Formula & System & Functional & Smallest distance between an titanium atom and any aluminum atom [Å] & Increase in normal expansion over the pure, solute-free grain boundary [Å] \\
\hline
Ti at the Σ19 (331)[1$\bar{1}$0] symmetric-tilt GB of fcc Al & substituting for Al, 2.88 solute atoms per nm² & DFT (r2SCAN) & 2.76 & 0.11 \\